At the LC-ωPBE-D3(BJ)/SMD//B3LYP-D4 with no outer waters and a literature proton hydration energy level, the acid dissociation [Co(C6H5O7)(H2O)3] ⇌ [Co(C6H4O7)(H2O)3]⁻ + H⁺ in water (ligand, in any protonation state: citrate) (remark: the same calculation in ωB97M-V/SMD missed its lab check; the method's mean absolute error on like measurements is 4.1 log units) shows a pKa value at 25 °C of 8.5.
According to LC-ωPBE-D3(BJ)/SMD//B3LYP-D4 with no outer waters and a literature proton hydration energy, the reaction of [Ge(C2H4NO2)2(OH)2] with H2O in water to give [Ge(C2H4NO2)2(OH)3]⁻ and H⁺ (ligand, in any protonation state: glycinate) (remark: the same calculation in ωB97M-V/SMD missed its lab check; the method's mean absolute error on like measurements is 4.1 log units) has a pKa value at 25 °C of 15.3.
According to LC-ωPBE-D3(BJ)/SMD//B3LYP-D4 with no outer waters and a literature proton hydration energy, the reaction [Sc(C3H3O4)(H2O)5]²⁺ ⇌ [Sc(C3H2O4)(H2O)4]⁺ + H2O + H⁺ in aqueous solution (ligand, in any protonation state: malonate) (remark: the same calculation in ωB97M-V/SMD missed its lab check; the method's mean absolute error on like measurements is 4.1 log units) has a pKa value at 25 °C of -2.7.
At the ωB97M-V/C-PCM//B3LYP-D4 with no outer waters and a literature proton hydration energy level, the aqueous deprotonation step [Sn(C6H5O7)(H2O)]⁻ → [Sn(C6H4O7)(H2O)]²⁻ + H⁺ (ligand, in any protonation state: citrate) (remark: the same calculation in ωB97M-V/SMD missed its lab check) shows a pKa value at 25 °C of 8.9.
At the ωB97M-V/SMD//B3LYP-D4 with 12 explicit outer waters level, the aqueous equilibrium [Cd(C6H5O7)(H2O)5]⁻ ⇌ [Cd(C6H5O7)(OH)(H2O)2]²⁻ + 2 H2O + H⁺ (ligand, in any protonation state: citrate) (remark: this method missed its lab check; the method's mean absolute error on like measurements is 1.6 log units) shows a pKa value at 25 °C of 11.9 and a standard Gibbs energy of reaction (ΔrG°) at 25 °C of 68.1 kJ mol⁻¹.
At the LC-ωPBE-D3(BJ)/SMD//B3LYP-D4 with no outer waters and a literature proton hydration energy level, the acid dissociation [Sc(C2H5O7P2)(H2O)4] ⇌ [Sc(C2H5O7P2)(OH)(H2O)3]⁻ + H⁺ in water (ligand, in any protonation state: 1-hydroxyethane-1,1-diphosphonate) (remark: the same calculation in ωB97M-V/SMD missed its lab check; the method's mean absolute error on like measurements is 4.1 log units) shows a pKa value at 25 °C of 5.4.
According to ωB97M-V/C-PCM//B3LYP-D4 with no outer waters and a literature proton hydration energy, the reaction [Pb(C2H3O2)(H2O)3]⁺ ⇌ [Pb(C2H3O2)(OH)(H2O)] + H2O + H⁺ in aqueous solution (ligand, in any protonation state: acetate) (remark: the same calculation in ωB97M-V/SMD missed its lab check) has a pKa value at 25 °C of 4.9.
According to ωB97M-V/SMD//B3LYP-D4 with 12 explicit outer waters, the conversion of [Pb(C6H4O2)(H2O)2] to [Pb(C6H4O2)(OH)]⁻ in water by H⁺ dissociation coupled with H2O elimination (ligand, in any protonation state: catecholate) (remark: this method missed its lab check; the method's mean absolute error on like measurements is 1.6 log units) has a pKa value at 25 °C of 10.4 and a standard Gibbs energy of reaction (ΔrG°) at 25 °C of 59.6 kJ mol⁻¹.